When NiCr<sub>2</sub>B<sub>2</sub> [Immm, no. 71] is calculated with DFT-PBEsol (remark: without LO-TO splitting), the highest phonon wavenumber at q = 0 (without LO–TO splitting) is 842 cm⁻¹.